Simulation summary

Compound, Space group, Case, Functional, Remark, Result
SrCa2Zn2, C2/m, "La substituting for Sr, 1 in 5", HSE, -, density of states within about 0.4 eV of the Fermi level 0.700 states/eV per atom
BiGaTe2, "R-3m, no. 166", -, GGA-PBEsol, -, volume 29.7 Å³/atom
Ga2Zn7Sc3, "C2/m, no. 12", -, r²SCAN, -, formation energy -0.34 eV/atom
Ni4SrO8, "R-3m, no. 166", "Ge incorporated on the O sublattice (Ge_O) (site 2 of 2), 1 out of 16", r²SCAN, doubtful, substitution energy 0.12 eV
Al2Y3, "P4/mbm, no. 127", -, r²SCAN, -, density of states within about 0.4 eV of the Fermi level 1.044 states/eV per atom
TiHfSr2O6, "C2/m, no. 12", "neutral antisite Hf on the Sr sublattice (Hf_Sr), simulation box of 30 atoms", DD-r²SCANH, -, calculated gap between filled and empty levels 0.000 eV; net spin moment of the cell 2 μB; largest spin moment on one atom 0.734 μB
AcHO2, P21, "(100) surface, 8.5 Å film", optB86b-vdW, -, ionization energy 4.62 eV
Ba4CaZn, P4/mmm, "(101) surface, 8.0 Å film", LDA, -, work function 2.56 eV
Al3Ga4Sb7, "R3, no. 146", "neutral Ga monovacancy (V_Ga) (site 1 of 2), 28-atom supercell, elemental reference states", HSE, doubtful: it includes the strain energy of another functional's geometry, formation energy 3.22 eV
AlGa2Ru3(010) surface, "Cmmm, no. 65", 19.0 Å thick film, GGA-PBEsol, -, surface energy 2.05 J/m2
Zr3SSe4Te, "P3m1, no. 156", "neutral Te monovacancy (V_Te), 36-atom supercell, elemental reference states", rev-vdW-DF2, doubtful: it includes the strain energy of another functional's geometry, formation energy 2.98 eV
In4AuAg5Sb4, "P-1, no. 2", -, SevenNet-l3i5 (machine-learned potential), doubtful: a label or description may not fit the structure that was computed, energy of mixing from Au3In2Sb2 and Ag3In2Sb2 in the C2/m structure -3.280 meV/atom